Compound & Symmetry & Case & Theory & N(E) within ~0.2 eV of EF [states/eV per atom] \\
\hline
W2Ru2CN & Imm2 & on the lattice of Ti2Ru2CN & optB88-vdW & 0.624 \\